{"formula": "Ba4Ir3O10", "sg": "P21/c, monoclinic", "case": "Va(O) (q = 0) center, site 4e at 0.47 0.15 0.73, O-rich", "xc": "r2SCAN", "formation enthalpy [eV]": 2.87}